First-principles data

crystal  space group  method  remark  theoretical band gap [eV]  experiment
hexagonal YTi36Si17N18  P-6m2  DFT (r2SCAN)  -  0.00  -
LuPt2In  P63/mmc  DFT (r2SCAN)  -  0.00  -
KSr5Cr8P8  Amm2  hybrid DFT (HSE06)  -  0.00  -
monoclinic K3Na2Au3Hf4O12  C2/m  hybrid DFT (HSE06)  -  3.42  -
rhombohedral IrPt  R-3m  DFT (r2SCAN)  -  0.00  -
Hf5Pt2Cu3In3Sn2  Cm  hybrid DFT (HSE06)  -  0.37  -
monoclinic SnSi2O6  C2/c  hybrid DFT (HSE06)  -  4.97  -
orthorhombic Si5O4N4  Pca21  hybrid DFT (HSE06)  -  6.53  -
tetragonal KBa2Y(CN2)4  P422  hybrid DFT (HSE06)  -  3.10  -
La2PN  R-3m  hybrid DFT (HSE06)  -  0.10  -
zinc-blende BP  F-43m  HSE06 with spin-orbit coupling  -  1.94  band gap 2.0 eV (298 K)
LaAgGaTaO6  P21  DFT (r2SCAN)  -  3.63  -
rhombohedral Li2Be8C3N2  R-3m  hybrid DFT (HSE06)  -  2.10  -
cubic La3Bi5O12  I-43m  HSE06 with spin-orbit coupling  -  3.82  -
tetragonal Li2CaZrF8  I-4  HSEsol  -  8.71  -
tetragonal Li2MgSe2  P42/nmc  r²SCAN+rVV10  -  3.23  -
rhombohedral La3Cu5  R-3m  DFT (r2SCAN)  -  0.00  -
HfZnGa5P7  C222  DFT (r2SCAN)  -  1.44  -
Cu2AlBSe4  I-4  hybrid DFT (HSE06)  -  2.65  -
monoclinic V3O  C2/m  DFT (PBEsol)  -  0.00  -
monoclinic Li7CuHf4O12  P2  DFT (r2SCAN)  -  2.29  -
tetragonal PrAgTe2  P-421m  hybrid DFT (HSE06)  4f levels left out  1.51  -
Na2PdPtCuAg  P21/m  DFT (r2SCAN)  -  0.00  -
GdGe16PTe30  P1  r²SCAN+rVV10  -  0.39  -